Q: What does HSE06 give for silicon dangling bond with two Si neighbors and one O neighbor, near the interface between Si(001) and SiO<sub>2</sub> (depth in Si = 1.3 Å, relative to interface 1) (remark: one site in one model; this method failed its lab check)?
A: The vertical level above valence band of Si (charge +1 to 0) is 0.76 eV, the relaxation energy after the vertical transition (charge +1 to 0) is 0.48 eV, the vertical level above valence band of Si (charge 0 to +1) is -0.14 eV, the relaxation energy after the vertical transition (charge 0 to +1) is 0.42 eV and the mass-weighted displacement ΔQ between the charge states (+1/0) is 3.0 amu^½ Å.

Task: estimate the r2SCAN+rVV10 result for wurtzite GaN with 6.25% Ca on the cation sublattice compensated by V_N on 2.08% of N sites (fully relaxed, single Ga<sub>45</sub>Ca<sub>3</sub>N<sub>47</sub> SQS) (remark: not checked against measurements).
Answer: longitudinal sound speed along c at open circuit 7.69 km/s

Task: estimate the RPBE//r2SCAN+rVV10 result for the reaction Ge2H6(g) → GeH3* + GeH3* (dissociative adsorption) at two bonded surface atoms (bare Si and bare Si) on H-terminated Si(110) except at the reaction site (1.25 nm² supercell) (remark: r2SCAN+rVV10 missed its lab check on barriers).
Answer: activation barrier (from the adsorbed state) 0.44 eV, transition-state energy (relative to the separated reactants) 0.58 eV and overall barrier (largest rise from any state to a later one) 0.58 eV

Q: What does harmonic transition-state theory on r2SCAN+rVV10//rev-vdW-DF2 give for BOC(CH<sub>3</sub>)(CHC(CH<sub>3</sub>)(O))* → acac* + B* on the Ru(0001) surface (acac: acetylacetonate) (remark: the same calculation in rev-vdW-DF2 missed its lab check on barriers)?
A: The log10 of the forward rate constant in s⁻¹ (200 °C) is 0.8, the log10 of the forward rate constant in s⁻¹ (300 °C) is 3.0, the log10 of the forward rate constant in s⁻¹ (400 °C) is 4.5 and the log10 of the backward rate constant in s⁻¹ (300 °C, per site at unit coverages) is 6.7.

Q: What does harmonic transition-state theory on RPBE//rev-vdW-DF2 give for the reaction CNH2* → CNH* + H* on Si-terminated ZrSi2(021) (axes c < a < b)?
A: The log10 of the forward rate constant in s⁻¹ (200 °C) is 6.7, the log10 of the forward rate constant in s⁻¹ (300 °C) is 7.8, the log10 of the forward rate constant in s⁻¹ (400 °C) is 8.6 and the log10 of the backward rate constant in s⁻¹ (300 °C, per site at unit coverages) is 5.5.

Task: estimate the r2SCAN+rVV10 on rev-vdW-DF2 geometries result for an ordered monolayer of the aminosilane C15H35NOSi (O-H* + R-SiMe2(NMe2) → O-SiMe2R* + HNMe2, R = 11-hydroxyundecyl) on α-cristobalite SiO<sub>2</sub>(101) slab with a single-silanol surface coverage of 4.9 per nm² (surface density 2.45 molecules per nm², 2 in each cell) (remark: not checked against measurements).
Answer: reaction energy per molecule (from the uncoated surface and the gas, negative if favourable) -1.59 eV

Q: What does PBEsol give for randomly placed Os atoms on Al sites in AlOs in Pm-3m (concentration 12% on the aluminum sublattice, 6.1 per 100 sites overall)?
A: The typical distance from Al to the nearest Al is 2.94 Å, the typical distance from Al to the nearest Os is 2.57 Å and the typical distance from Os to the nearest Os is 2.64 Å.

Task: estimate the PBE0-D4//rev-vdW-DF2 result for solid Al(C8H13O3)3 (C8H13O3 has SMILES CC([O-])=CC(=O)OC(C)(C)C) (crystal of discrete molecules packed in P21/c, 4 f.u. in the primitive cell) (remark: the same calculation in rev-vdW-DF2 missed its lab check on differences between like compounds; the volume may be wrong, to judge by measurements).
Answer: static sublimation energy (no vibrations) 132.7 kJ/mol, sublimation enthalpy at 298 K (estimated as the static energy minus 2RT) 127.7 kJ/mol and D4 dispersion part of the static sublimation energy 168.4 kJ/mol

Q: What does r2SCAN ΔSCF on r2SCAN+rVV10 geometries give for a surface N atom (bonded to 2 H and Si, and to O of the adsorbate; level with the adsorbate-free surface's top heavy atom) beside adsorbed atomic O on NH<sub>2</sub>- and NH-covered beta-phase Si<sub>3</sub>N<sub>4</sub>(0001) (6.0 and 6.0 per nm², respectively) (0.67 nm⁻² coverage) (remark: its lab check passed, but had no case like this; at best metastable, as a reacted form is lower)?
A: The core-level N 1s binding energy (from the vacuum level of the adsorbate-free surface, calibrated to one measured line) is 405.57 eV, the core-level N 1s binding-energy shift (relative to the substrate's own line) is 5.15 eV, the initial-state part of the N 1s shift (relative to the substrate's own line) is 4.27 eV and the final-state (screening) part of the N 1s shift (relative to the substrate's own line) is 0.88 eV.

Task: estimate the CCSD(T)//ωB97X-D3(BJ) result for the gas-phase dissociative ionization e⁻ + P(NH2)3 → P(NH2)2⁺ + NH2 + 2 e⁻ (remark: not checked against measurements).
Answer: thermochemical threshold energy at 0 K 9.53 eV

Q: What does r2SCAN + Boltzmann transport with a constant mean free path give for Al<sub>5</sub>Ba<sub>5</sub>Pb in P-6m2 (after r2SCAN structural relaxation) (remark: this method missed its lab check)?
A: The apparent carrier density from the size of the mean Hall coefficient at 295 K is 0.849 ×10²² cm⁻³ and the Hall mobility at 295 K per nm of mean free path is 1.58 cm²/(V s).

Task: estimate the DD-PBE0 on HSE06 geometries result for the N–H complex (N<sub>i</sub>–H<sub>i</sub>) in monoclinic HfO<sub>2</sub> in P2<sub>1</sub>/c (charge +1, spin 1/2, about C1 symmetry, nucleus: Hf with 7 O at 2.07 to 2.29 Å and 1 N at 2.69 Å, 2.69 Å from the atom with the most spin) (remark: this charge is never the stable one; the isotropic part lacks core polarization).
Answer: isotropic ¹⁷⁷Hf hyperfine coupling a -6.09 MHz and axial ¹⁷⁷Hf hyperfine coupling b (A∥ = a + 2b) 0.28 MHz

Task: estimate the HSE06 ΔSCF on r2SCAN geometries result for a Zn atom (neighbours O at 1.89, 1.98, 2.00 and 2.03 Å; nearest metal Zn at 2.61 Å) in amorphous ternary oxide containing indium and zinc in a mole ratio of 1 to 3 (pristine structure from quench run 2) (remark: not checked against measurements; a learned potential made the glass).
Answer: core-level Zn 2p binding-energy shift (relative to its element's mean in the defect-free film) 0.05 eV

Q: What does transition-state theory on HSE06-D3(BJ)//r2SCAN+rVV10 give for the reaction Ge2H6(g) → GeH3* + GeH3* (dissociative adsorption; GeH3 goes to the Si atom and GeH3 to the P atom) at the two atoms of one dimer (bare Si and bare P) on otherwise H-covered Si(001) with a (2×1) reconstruction (2.36 nm² supercell) (remark: r2SCAN+rVV10 missed its lab check on barriers)?
A: The log10 of the rate constant of crossing the barrier in s⁻¹ (from the adsorbed state, 800 °C) is 9.5 and the log10 of the rate constant of crossing the barrier in s⁻¹ (from the adsorbed state, 1000 °C) is 10.0.

Q: What does ωB97M-V//ωB97X-D3(BJ) give for the gas-phase dissociation WCp⁺ → W⁺ + Cp (remark: not checked against measurements; a ground state's spin is unsure; the ion may have a lower form)?
A: The dissociation energy at 0 K is 4.75 eV.

Task: estimate the r2SCAN+rVV10 result for Sc,Nb-codoped polar orthorhombic HfO<sub>2</sub> (Pca2₁) with 3.12% Sc and 3.12% Nb on the cation sites (fully relaxed, one Hf<sub>30</sub>ScNbO<sub>64</sub> SQS, uniform switching through the tetragonal P4_2/nmc structure) (remark: not checked against measurements).
Answer: switching barrier 80.2 meV per formula unit, energy of the reversed state relative to the start, with the dopants left in place -0.3 meV per formula unit and spontaneous polarization (half the charge switched along c) 54.0 μC/cm²

Task: estimate the r2SCAN+rVV10 result for the reaction O-H* + Ru(tmm)(CO)3 → O-Ru(CO)3(tmm·H)* (Ru(tmm)(CO)3 = tricarbonyl(trimethylenemethane)ruthenium) at a full inhibitor layer of 3-hexyne (bound by hexyne + H* → C6H11*; 2.7 per nm²) on amorphous MoO<sub>3</sub> with 4.1 × 10¹⁴ OH/cm² (model of Mo native oxide) (surface cell area 1.46 nm²) (remark: not checked against measurements; one patch of a glass that a learned potential made).
Answer: reaction energy (from the separated reactants to the adsorbed products) 0.35 eV

Task: estimate the transition-state theory on HSE06-D3(BJ)//r2SCAN+rVV10 result for the reaction Si2H6(g) → SiH3* + SiH3* (dissociative adsorption; SiH3 goes to the C atom and SiH3 to the Si atom) at an atom of a step's edge and a top atom bonded to it (bare Si and bare C) on 4H-polytype SiC, (000-1) surface with bilayer steps, remaining dangling bonds terminated by H (2.62 nm² supercell) (remark: r2SCAN+rVV10 missed its lab check on barriers).
Answer: log10 of the rate of crossing the barrier in s⁻¹ (from the gas at 1 Torr, per free site, 1100 °C) 4.0, log10 of the rate of crossing the barrier in s⁻¹ (from the gas at 1 Torr, per free site, 1350 °C) 3.6 and log10 of the rate of crossing the barrier in s⁻¹ (from the gas at 1 Torr, per free site, 1600 °C) 3.4

Task: estimate the r2SCAN+rVV10 result for rutile TiO2 with 2 Ga for Ti and 1 O vacancy in 8 formula units (lowest arrangement found, (110) film clamped to the lattice of IrO2, space group P1, the ideal rutile cell's axes a ≤ b) (remark: not checked against measurements; for one orientation of the dopants; the cell is polar, so this may be a frozen ferroelectric's response; undoped rutile TiO2 comes out much too soft; includes local shifts around the defects).
Answer: ionic polarization from formal charges 17.7 μC/cm²

Q: What does ωB97X-D3(BJ) give for gaseous ReF2⁻ (quintet, anion of: rhenium difluoride)?
A: The harmonic wavenumber (mode 1 of 4 in ascending order) is 140 cm-1, the harmonic wavenumber (mode 2 of 4 in ascending order) is 141 cm-1, the harmonic wavenumber (mode 3 of 4 in ascending order) is 529 cm-1 and the harmonic wavenumber (mode 4 of 4 in ascending order) is 557 cm-1.

Q: What does LAK give for a stack of monoclinic HfO2(010) between TiN(001) electrodes (remark: one small model of the interface)?
A: The number of Bader electrons gained by the electrode per interface area is -1.00 per nm².

Task: estimate the r²SCAN result for an O atom (bonded to 2 In and 1 Zn; 3.42 Å from the defect) at an O vacancy holding one H (charge -1; as H on metal; the missing O was bonded to 4 In; nearest metals In at 1.9 Å, In at 2.1 Å, In at 2.3 Å, In at 2.6 Å and Zn at 3.1 Å) in amorphous ternary oxide containing indium and zinc in a mole ratio of 1 to 1 (remark: not checked against measurements; a learned potential made the glass; it may ionize in a larger cell; metals trap two of the electrons, and in HSE06 such forms are almost never as stable as charge +1; without the cell's charged background, about 0.2 eV higher per unit of positive charge; with the core hole its sign may differ).
Answer: initial-state O 1s binding-energy shift (relative to its element's mean in the defect-free film) -0.63 eV and initial-state O 1s binding-energy shift (relative to the same atom without the defect) -0.04 eV

Q: What does transition-state theory on optB88-vdW//r2SCAN+rVV10 (no better than guessing on published processes) give for the initial uptake of HfCl4 after the inhibitor HCOOH (100 Pa; a layer with a one-molecule gap in each cell wherever it stays) on clean tungsten (110) versus OH-terminated amorphous SiO<sub>2</sub> (4.1 OH/nm²) (precursor gas at 10 Pa) (remark: r2SCAN+rVV10 missed its lab check on sticking probabilities; first steps on ideal surfaces, not a film's selectivity; one patch of a glass that a learned potential made; the limits are for a further step that takes 1 s or no time; the slab has a lower form; this approach missed its lab check on selectivity; uptake on SiO2 may be too low; uptake on W(110) is rough)?
A: The lower limit of log10 of the uptake rate on W(110) over that on SiO2 (250 °C) is -11.2 and the upper limit of log10 of the uptake rate on W(110) over that on SiO2 (250 °C) is 0.2.

Task: estimate the ωB97X-D3(BJ) result for gaseous SnHI⁻ (doublet, anion of: hydridoiodotin).
Answer: Hirshfeld charge on the Sn atom -0.35 e, Hirshfeld charge on the H atom -0.19 e, Hirshfeld charge on the I atom -0.46 e, Hirshfeld spin population on the Sn atom 0.90, Hirshfeld spin population on the H atom 0.03 and Hirshfeld spin population on the I atom 0.07

Q: What does rev-vdW-DF2 give for CO/Ni(111) (supercell area of 0.85 nm²)?
A: The work function (1.2 per nm²) is 5.69 eV, the mean Bader charge per adsorbate (1.2 per nm²) is -0.38 e, the work function (4.7 per nm²) is 6.49 eV, the mean Bader charge per adsorbate (4.7 per nm²) is -0.35 e, the work function (7.1 per nm²) is 6.81 eV and the mean Bader charge per adsorbate (7.1 per nm²) is -0.32 e.

Q: What does scalar-relativistic ωB97M-V give for a single gas-phase pair of neutral Co and Xe atoms (state: lowest found, energy reference: free atoms) (remark: not checked against measurements)?
A: The interaction energy (1.3 Å apart) is 43.83 eV, the interaction energy (1.4 Å apart) is 28.72 eV, the interaction energy (1.5 Å apart) is 18.91 eV, the interaction energy (1.6 Å apart) is 12.48 eV, the interaction energy (1.8 Å apart) is 5.549 eV and the interaction energy (2 Å apart) is 2.690 eV.

Task: estimate the PBE0-D3(BJ)//ωB97X-D3(BJ) result for the gas-phase abstraction Ru(cymene)(chd) + OH → Ru(cyclo[C(CH(CH3)2)CHCHC(CH2)CHCH])(chd) + H2O (chd: 1,3-cyclohexadiene, cymene: p-cymene) (remark: the same calculation in ωB97M-V missed its lab check on transition metals' reaction enthalpies).
Answer: reaction enthalpy at 298 K -110.9 kJ/mol

Q: What does PBEsol give for a single Ag adatom on Ir(111) (remark: the same calculation in r2SCAN+rVV10 missed its lab check on barriers)?
A: The hopping diffusion barrier in the easiest direction is 0.117 eV.

Task: estimate the r2SCAN with spin–orbit coupling + Boltzmann transport with a constant mean free path result for NiP<sub>2</sub>Zr in P4/nmm (after r2SCAN structural relaxation) (remark: the same calculation in r2SCAN missed its lab check; a component's sign depends on the scattering that is assumed; so anisotropic that a polycrystal's value can lie far from the mean).
Answer: ordinary weak-field Hall coefficient at 295 K (negative if electron-like) (field along a) -1.83 ×10⁻¹⁰ m³/C, ordinary weak-field Hall coefficient at 295 K (negative if electron-like) (field along c) -4.15 ×10⁻¹⁰ m³/C and ordinary weak-field Hall coefficient at 295 K (negative if electron-like) (averaged over directions) -2.60 ×10⁻¹⁰ m³/C

Q: What does r2SCAN with semicore states give for a Zn atom (bonded to 4 O at 1.83 to 2.21 Å) in a-InGaZnO (In:Ga:Zn = 1:1:2) (pristine structure from quench run 1) (remark: such values missed their lab check; a learned potential made the glass)?
A: The quadrupole coupling C_Q of ⁶⁷Zn is -35.9 MHz.

Task: estimate the r2SCAN+rVV10 result for a surface Mo atom (bonded to 10 Mo, and to 2 F of the adsorbate; level with the adsorbate-free surface's top heavy atom; one of 4 alike) beside reacted SF6 (split into S (on Mo) and 6 × F (on Mo)) on clean Mo(110) (0.89 nm⁻² coverage) (remark: other products may be lower).
Answer: shortest bond length Mo-Mo 2.56 Å, longest bond length Mo-Mo 3.17 Å, shortest bond length Mo-F (to the adsorbate) 2.10 Å and longest bond length Mo-F (to the adsorbate) 2.30 Å

Task: estimate the HSE06 result for the vacancy–Y complex (V<sub>Al</sub>–Y<sub>Al</sub>) in wurtzite AlN (energetically preferred configuration in each charge state) (remark: its two charges lie on unlike sites or axes; not checked against measurements).
Answer: transition level above the valence band top at a hydrostatic volume change of -1.5% (-2/-3) 2.942 eV, transition level above the valence band top at a hydrostatic volume change of +1.5% (-2/-3) 2.806 eV, transition level above the valence band top at -2% biaxial strain in the (001) plane (-2/-3) 3.490 eV, transition level above the valence band top at +2% biaxial strain in the (001) plane (-2/-3) 2.372 eV, transition level above the valence band top at -1% strain under uniaxial stress along [100] in the most favourable orientation (-2/-3) 2.970 eV and transition level above the valence band top at +1% strain under uniaxial stress along [100] in the most favourable orientation (-2/-3) 2.759 eV